DFT results

formula, case, theory, remark, result
"amorphous mixed oxide of indium, gallium and zinc in the atomic proportions 2:1:1", "O atom (bonded to 1 In and 2 Ga; 3.18 Å from the defect) at an O vacancy with one H 2.2 Å away (charge -1; as H on metal; the missing O was bonded to 1 In and 2 Ga; the metals nearest to the vacant site are Ga at 1.0 Å, Ga at 1.8 Å, In at 2.7 Å, In at 3.0 Å and Zn at 3.4 Å)", r²SCAN, "such values missed their lab check; a learned potential made the glass; metals trap two of the electrons, and in HSE06 such forms are almost never as stable as charge +1", quadrupole coupling C_Q of ¹⁷O -3.57 MHz; field-gradient asymmetry η 0.41
In-Ga-O in the amorphous phase (In:Ga at. ratio 3:1), "O atom (bonded to 4 In; 2.52 Å from the defect) at interstitial H (charge -1; as H on metal; nearest metals In at 1.9 Å, In at 2.0 Å, Ga at 2.7 Å, In at 3.2 Å and In at 3.2 Å)", r²SCAN, such values missed their lab check; a learned potential made the glass; usually not the lowest form at this charge; includes a lasting rearrangement of the glass, quadrupole coupling C_Q of ¹⁷O 2.63 MHz; field-gradient asymmetry η 0.25
amorphous In2O3, "O atom (bonded to 4 In; to 3 In without the defect; 3.31 Å from the defect) at interstitial H (charge -1; as a hydroxyl; nearest metals In at 2.3 Å, In at 2.6 Å, In at 2.7 Å, In at 2.9 Å and In at 3.0 Å)", LAK on r²SCAN geometries, "such values missed their lab check; a learned potential made the glass; metals trap two of the electrons, and in HSE06 such forms are almost never as stable as charge +1; includes a lasting rearrangement of the glass; the sign means little, as η is near 1", quadrupole coupling C_Q of ¹⁷O -2.69 MHz
"amorphous mixed oxide of indium, gallium and zinc in the atomic proportions 3:1:2", "O atom (bonded to 2 In and 2 Zn; 2.91 Å from the defect) at an O vacancy with one H 4.4 Å away (charge -1; as H on metal; the missing O was bonded to 3 In; the metals nearest to the vacant site are In at 1.5 Å, In at 2.2 Å, Ga at 2.5 Å, In at 2.7 Å and In at 3.5 Å)", r²SCAN, "such values missed their lab check; a learned potential made the glass; it may ionize in a larger cell; metals trap two of the electrons, and in HSE06 such forms are almost never as stable as charge +1; includes a lasting rearrangement of the glass", quadrupole coupling C_Q of ¹⁷O -2.11 MHz; field-gradient asymmetry η 0.12
In-Zn-O in the amorphous phase (In:Zn at. ratio 1:3), "O atom (bonded to 2 In and 2 Zn; 3.88 Å from the defect) at interstitial H (charge -1; as a hydroxyl; nearest metals Zn at 2.4 Å, Zn at 2.4 Å, Zn at 2.7 Å, Zn at 2.8 Å and Zn at 2.9 Å)", LAK on r²SCAN geometries, "such values missed their lab check; a learned potential made the glass; it may ionize in a larger cell; metals trap two of the electrons, and in HSE06 such forms are almost never as stable as charge +1; includes a lasting rearrangement of the glass", quadrupole coupling C_Q of ¹⁷O 0.96 MHz
Ga-Zn-O in the amorphous phase (Ga:Zn at. ratio 1:2), "O atom (bonded to 1 Ga and 3 Zn; 3.19 Å from the defect) at interstitial H (charge -1; as H on metal; nearest metals Zn at 1.6 Å, Zn at 1.7 Å, Zn at 2.9 Å, Zn at 3.1 Å and Ga at 3.2 Å)", r²SCAN, "such values missed their lab check; a learned potential made the glass; usually not the lowest form at this charge; the sign means little, as η is near 1", quadrupole coupling C_Q of ¹⁷O -2.40 MHz; field-gradient asymmetry η 0.92
"amorphous mixed oxide of indium, gallium and zinc in the atomic proportions 1:1:2", "O atom (bonded to 1 Ga and 3 Zn; 3.04 Å from the defect) at interstitial H (charge +1; as a hydroxyl; nearest metals Ga at 2.5 Å, Zn at 2.6 Å, Ga at 2.7 Å, In at 2.7 Å and In at 2.8 Å)", LAK on r²SCAN geometries, "such values missed their lab check; a learned potential made the glass; includes a lasting rearrangement of the glass; the sign means little, as η is near 1", quadrupole coupling C_Q of ¹⁷O 3.20 MHz
Ga-Zn-O in the amorphous phase (Ga:Zn at. ratio 1:5), "O atom (bonded to 4 Zn; 3.91 Å from the defect) at an O vacancy holding one H (charge -1; as H on metal; the missing O was bonded to 1 Ga and 3 Zn; nearest metals Ga at 1.6 Å, Zn at 1.8 Å, Zn at 2.1 Å, Zn at 2.7 Å and Ga at 3.2 Å)", LAK on r²SCAN geometries, "such values missed their lab check; a learned potential made the glass; metals trap two of the electrons, and in HSE06 such forms are almost never as stable as charge +1", quadrupole coupling C_Q of ¹⁷O -2.08 MHz